Computed values

Crystal, Space group, Case, Theory, Remark, Result
Cu3ZnF8, "Cm, #8", -, r2SCAN, -, "near-Fermi-level density of states (DOS, window half-width ≈ 0.4 eV) 0.119 states/eV per atom; spin polarization P close to the Fermi level -97.54 %; maximum atom-resolved spin moment 0.821 μB"
Ru3PtPd2Si3, "Pm, #6", "substitutional Zn on the Pt site, 1 in every 4 substituted", PBEsol, -, "near-Fermi-level density of states (DOS, window half-width ≈ 0.4 eV) 0.705 states/eV per atom"
AgTaS3, "Cmcm, #63", "substitutional Mg on the Ag site, 1 in every 6 substituted", r²SCAN-L, -, "near-Fermi-level density of states (DOS, window half-width ≈ 0.4 eV) 0.153 states/eV per atom"
CaW2B6, "Immm, #71", -, rev-vdW-DF2, -, "near-Fermi-level density of states (DOS, window half-width ≈ 0.4 eV) 0.277 states/eV per atom"
HfPd5Cu2, C2/m, "neutral Pd vacancy (next to 4 Hf and 8 Pd), 32-atom cell", HSE03, -, "near-Fermi-level density of states (DOS, window half-width ≈ 0.4 eV) 0.244 states/eV per atom"
HfNb2Te6, C2/m, -, rev-vdW-DF2, -, "near-Fermi-level density of states (DOS, window half-width ≈ 0.4 eV) 0.575 states/eV per atom"
Mg2WPd9, "P4/mmm, #123", -, HSE06, -, "near-Fermi-level density of states (DOS, window half-width ≈ 0.4 eV) 0.373 states/eV per atom"
LaZnIn, "P63mc, #186", "substitutional Ag on the In site, 1 in every 8 substituted", PBEsol, -, "near-Fermi-level density of states (DOS, window half-width ≈ 0.4 eV) 0.595 states/eV per atom"
La2Pd4GaAs3, "P-4m2, #115", -, r²SCAN+SOC, -, "near-Fermi-level density of states (DOS, window half-width ≈ 0.4 eV) 0.442 states/eV per atom"
TiCo4Au, "F-43m, #216", -, optB86b-vdW, doubtful, "near-Fermi-level density of states (DOS, window half-width ≈ 0.4 eV) 1.305 states/eV per atom; spin polarization P close to the Fermi level -61.54 %; maximum atom-resolved spin moment 1.350 μB"
Mn2Ge, "P63/mmc, #194", "substitutional As on the Mn site (11-fold site), 1 in every 24 substituted", PBEsol, -, "near-Fermi-level density of states (DOS, window half-width ≈ 0.4 eV) 0.931 states/eV per atom; spin polarization P close to the Fermi level -14.83 %; maximum atom-resolved spin moment 2.195 μB"
Mg6GaAl, "P4/mmm, #123", "neutral Ga-on-Al antisite defect, cell size N_atoms = 64", r2SCAN, doubtful, "near-Fermi-level density of states (DOS, window half-width ≈ 0.4 eV) 0.349 states/eV per atom"
corundum-type V2O3, "R-3c, #167", "substitutional In on the vanadium site, 1 in every 16 substituted", PBEsol, doubtful, "near-Fermi-level density of states (DOS, window half-width ≈ 0.4 eV) 0.653 states/eV per atom; spin polarization P close to the Fermi level 23.18 %; total spin moment m_s of the cell 9.488 μB; maximum atom-resolved spin moment 1.204 μB"
Mn3SnGe2, "P6/mmm, #191", "substitutional Si on the Ge site, 1 in every 12 substituted", AM05, -, "near-Fermi-level density of states (DOS, window half-width ≈ 0.4 eV) 0.623 states/eV per atom; spin polarization P close to the Fermi level -11.29 %; total spin moment m_s of the cell 34.81 μB; maximum atom-resolved spin moment 2.111 μB"
gamma-MoC, "P-6m2, #187", "substitutional In on the Mo site, 1 in every 18 substituted", HSE06, -, "near-Fermi-level density of states (DOS, window half-width ≈ 0.4 eV) 0.194 states/eV per atom"
TiTaCo2Al4, "P4mm, #99", "substitutional Zn on the Al site (next to 4 Co and 4 Ti), 12.5% Zn substitution", HISS, -, "near-Fermi-level density of states (DOS, window half-width ≈ 0.4 eV) 0.387 states/eV per atom"
RuCo2CuAl4, "P4/mmm, #123", "neutral Co monovacancy (site 1 of 2), cell size N_atoms = 32", r2SCAN, -, "near-Fermi-level density of states (DOS, window half-width ≈ 0.4 eV) 0.299 states/eV per atom"
Ca2Cu4Zn3Al, "P-4m2, #115", -, PBEsol, -, "near-Fermi-level density of states (DOS, window half-width ≈ 0.4 eV) 0.433 states/eV per atom"
NbWIrO9, "P3, #143", "neutral Nb interstitial, cell size N_atoms = 36", r²SCAN+SOC, -, "near-Fermi-level density of states (DOS, window half-width ≈ 0.4 eV) 0.306 states/eV per atom"
Ca2Mg3Pd, R-3m, "Zn substituting for Mg, 8.33% Zn", HSE06, -, "near-Fermi-level density of states (DOS, window half-width ≈ 0.4 eV) 0.473 states/eV per atom"
MnFe2Pt2Ni5, "P4mm, #99", "substitutional Ga on the Ni site (site 5 of 5), 10% Ga substitution", r2SCAN, -, "near-Fermi-level density of states (DOS, window half-width ≈ 0.4 eV) 0.784 states/eV per atom; spin polarization P close to the Fermi level -53.87 %; total spin moment m_s of the cell 26.16 μB; maximum atom-resolved spin moment 3.573 μB"
Ti3C2Si MAX phase, -, "substitutional Al on the Ti site (6-fold site), 1 in every 24 substituted", HSE06, -, "near-Fermi-level density of states (DOS, window half-width ≈ 0.4 eV) 0.245 states/eV per atom"
Ba2Ru7O18, P-1, "Au substituting for Ru (site 4 of 4), 1 in 7", EV93, -, "near-Fermi-level density of states (DOS, window half-width ≈ 0.4 eV) 0.627 states/eV per atom; spin polarization P close to the Fermi level -1.14 %; total spin moment m_s of the cell 0.547 μB; maximum atom-resolved spin moment 1.216 μB"
Nb2Mo3Si10, "Fmmm, #69", "neutral Si-on-Mo antisite defect (site 1 of 2), cell size N_atoms = 45", r2SCAN, -, "near-Fermi-level density of states (DOS, window half-width ≈ 0.4 eV) 0.206 states/eV per atom"